Ta2VNi (space group P4/mmm) by r2SCAN → calculated band-gap energy 0.00 eV
NaCl-type ScSe, ε_biax = +2% in the (001) plane by r2SCAN → calculated density 4.882 g/cc, average nearest-neighbour interatomic distance 2.718 Å, minimum first-shell distance around Sc 2.718 Å, longest Sc bond length in the first coordination shell 2.785 Å, (001) out-of-plane strain -0.451 %
ZrTiGe2O8 (space group #71), pressure: 5 GPa by rigid-ion Morse (force field) → average volume per atom 10.3 Å³ per atom
ordered In0.625Al0.375P (space group #8) by r2SCAN → reciprocal of the direction-averaged inverse hole effective mass 0.283 m₀
Sc2SnS4 (space group #12) by r2SCAN → ΔEf -1.68 eV/atom
CuAgCdSnS4 (space group #82) by r2SCAN → electron band mass 0.08 m₀
Pb4SnS4Se (space group #166), ε_biax = +1% in the (0001) plane by PET-MAD-S 1.6 (machine-learned potential) → lowest zone-centre optic mode frequency (negative when imaginary) -28.37 cm-1
Mg2Sn2Se3Te (space group #8) by PET-OMat-S (machine-learned potential) → average volume per atom 26.2 Å³ per atom
Pt2InZn (space group #47) by MS0 → average volume per atom 15.5 Å³ per atom
CuHg2GaSe4 (space group #82) by PBEsol → lowest zone-centre optic mode frequency (negative when imaginary) 29.66 cm-1
In3Al2Ga2SbAs6 (space group Cm) by SevenNet-l3i5 (machine-learned potential) → average volume per atom 27.0 Å³ per atom
FrCsAgInCl6 (space group F-43m) by r2SCAN → average volume per atom 29.3 Å³ per atom